compound	symmetry	case	theory	CH₃ adsorption energy (RPBE) [eV]
Co4 Cu1 Pd2 Te12	C2/m	(001) surface	RPBE	0.90
Mo1 Ni1 P1 S2	P3m1	(0001) surface, slab: large	RPBE	0.96
La1 Pt1 Si1	I4₁md	(112) surface	RPBE	0.38
Ni48Ag13Ge17	P3	(0001) surface, slab: large	RPBE	1.04